Compound	Symmetry	Case	Theory	Remark	Result
ScFe5Ga7	Cm	-	v2-sregTM	-	mean density of states in a window of roughly ±0.4 eV centred on EF 0.525 states/eV per atom; spin polarization near the Fermi level -14.29 %; largest atomic spin magnetic moment 2.400 μ_B
In₂AlAs₃	P3̄m1	neutral As vacancy (V(As)) (next to 6 In), simulation box of 24 atoms	r2SCAN meta-GGA	doubtful	mean density of states in a window of roughly ±0.4 eV centred on EF 0.316 states/eV per atom
Mn3Fe4	Fmm2	-	DFT (PBEsol)	-	mean density of states in a window of roughly ±0.4 eV centred on EF 1.340 states/eV per atom; spin polarization near the Fermi level 40.44 %; largest atomic spin magnetic moment 2.196 μ_B
CaYAgCu	F-43m	-	r2SCAN+SOC	-	mean density of states in a window of roughly ±0.4 eV centred on EF 0.670 states/eV per atom
Sc₅SeS₅	P1̄	-	WC	-	mean density of states in a window of roughly ±0.4 eV centred on EF 0.393 states/eV per atom
Ti₃WAl₂	P4/mmm	Cr at the W position (Cr(W)), 1 out of 4	MS1	-	mean density of states in a window of roughly ±0.4 eV centred on EF 0.644 states/eV per atom
CaAg4P2	Cmmm	neutral P vacancy, 35-atom cell	HSE06 hybrid DFT	-	mean density of states in a window of roughly ±0.4 eV centred on EF 0.175 states/eV per atom
LaYIn6	P4/mmm	Zn substituting for In (next to 8 In, 2 La and 2 Y), 1 in 24	r2SCAN+D3(BJ)	-	mean density of states in a window of roughly ±0.4 eV centred on EF 0.425 states/eV per atom
MnFePt₂Ni₄	Pmm2	-	r2SCAN meta-GGA	-	mean density of states in a window of roughly ±0.4 eV centred on EF 0.497 states/eV per atom; spin polarization near the Fermi level -35.38 %; largest atomic spin magnetic moment 3.912 μ_B
Y₅Ir₂Ga	Fmmm	Hf at the Y position (Hf(Y)) (3-fold site), 1 out of 20	r2SCAN+SOC	-	mean density of states in a window of roughly ±0.4 eV centred on EF 0.853 states/eV per atom
B8 AlAs	-	-	SOGGA	-	mean density of states in a window of roughly ±0.4 eV centred on EF 0.217 states/eV per atom
Mg₄Bi₃	I4̄3d	-	HSE12s+SOC	-	mean density of states in a window of roughly ±0.4 eV centred on EF 0.373 states/eV per atom
Mg₃Hf₂	R3̄m	-	MVS	-	mean density of states in a window of roughly ±0.4 eV centred on EF 0.436 states/eV per atom
FeCo₄Ga₃	P4/mmm	neutral Co vacancy (V(Co)) (14-fold site), simulation box of 32 atoms	r2SCAN meta-GGA	doubtful	mean density of states in a window of roughly ±0.4 eV centred on EF 0.352 states/eV per atom; spin polarization near the Fermi level 12.52 %; total spin magnetic moment of the cell 20.85 μ_B; largest atomic spin magnetic moment 3.085 μ_B
Ti4N3	I4/mmm	C substituting for N (site 2 of 2), 6.67% C	r2SCAN+rVV10	-	mean density of states in a window of roughly ±0.4 eV centred on EF 0.530 states/eV per atom
W3Mo2Si10	I4/mmm	-	HSE06 hybrid DFT	-	mean density of states in a window of roughly ±0.4 eV centred on EF 0.064 states/eV per atom
Mg2Ru2P	C2/m	neutral H interstitial, 30-atom cell	HSE06 hybrid DFT	-	mean density of states in a window of roughly ±0.4 eV centred on EF 0.242 states/eV per atom
Ge₃Si₂C	P3m1	-	DFT (PBEsol)	-	mean density of states in a window of roughly ±0.4 eV centred on EF 0.137 states/eV per atom
Nb8Pd	I4/mmm	neutral Nb vacancy (14-fold site), 27-atom cell	r2SCAN+SOC	-	mean density of states in a window of roughly ±0.4 eV centred on EF 0.917 states/eV per atom
NbSn₃S₇Se	P3m1	Bi at the Sn position (Bi(Sn)) (site 3 of 3), 1 out of 9	r2SCAN+D3(BJ)	-	mean density of states in a window of roughly ±0.4 eV centred on EF 0.228 states/eV per atom
CoIn₆	P4/mmm	Zn at the In position (Zn(In)) (site 1 of 3), 1 out of 24	DFT (PBEsol)	-	mean density of states in a window of roughly ±0.4 eV centred on EF 0.580 states/eV per atom
Ta₂Te₃	-	Se at the Te position (Se(Te)) (site 1 of 3) in a sheet, 1 out of 18	r2SCAN+SOC	-	mean density of states in a window of roughly ±0.4 eV centred on EF 0.336 states/eV per atom
C15 UIr₂	-	-	HSE06 hybrid DFT	-	mean density of states in a window of roughly ±0.4 eV centred on EF 0.766 states/eV per atom; spin polarization near the Fermi level 11.83 %; largest atomic spin magnetic moment 1.769 μ_B
Sr2MgAg	P4/mmm	-	r2SCAN meta-GGA	-	mean density of states in a window of roughly ±0.4 eV centred on EF 0.795 states/eV per atom
SrGa₂Al₆	P4/mmm	neutral Al vacancy (V(Al)) (site 3 of 3), simulation box of 36 atoms	DFT (PBEsol)	doubtful	mean density of states in a window of roughly ±0.4 eV centred on EF 0.403 states/eV per atom
NiAs-type AlP	P6₃/mmc	Pt at the Al position (Pt(Al)), 1 out of 18	DFT-LDA	-	mean density of states in a window of roughly ±0.4 eV centred on EF 0.149 states/eV per atom
Pt₃Se₄	R3̄m	-	DFT-LDA	-	mean density of states in a window of roughly ±0.4 eV centred on EF 0.340 states/eV per atom
Ti5IrGa2	I4/mmm	-	DFT-LDA	-	mean density of states in a window of roughly ±0.4 eV centred on EF 0.882 states/eV per atom
A15 Nb₃Ir	-	Ga at the Ir position (Ga(Ir)), x_Ga = 25%	rev-vdW-DF2	-	mean density of states in a window of roughly ±0.4 eV centred on EF 0.890 states/eV per atom
HfSeTe	Pm	-	r2SCAN meta-GGA	-	mean density of states in a window of roughly ±0.4 eV centred on EF 0.114 states/eV per atom
CaPuO4	R-3m	-	PBEsol+SOC	doubtful	mean density of states in a window of roughly ±0.4 eV centred on EF 0.577 states/eV per atom
Ba₃YSb₂O₉	P3̄m1	neutral Ba vacancy (V(Ba)) (site 1 of 2), simulation box of 30 atoms	HSEsol	-	mean density of states in a window of roughly ±0.4 eV centred on EF 0.000 states/eV per atom